Bi3InSe6 (space group Cm), Ti_Bi defect (site 2 of 3), sublattice concentration 1/9; rVV10; lattice parameter along the a axis 7.211 Å; b-axis length 4.160 Å; cell length c 19.14 Å; avg. dopant–NN distance (6 neighbors) 2.696 Å; lattice volume change on a per-atom basis -2.000 %
NiAuSnSb (11-20) surface (space group P3m1), 6.2 Å thick layer; optB86b-vdW; vacuum work function 4.75 eV
Y3NO3 (space group R-3m), neutral Vac_O defect, simulation box of 28 atoms; GGA-PBEsol; computed E_LUMO − E_HOMO 0.767 eV
TiMo2Si2C5 (space group R3m), W substituting for Ti, 1 in 4; HSE; substitution energy 1.22 eV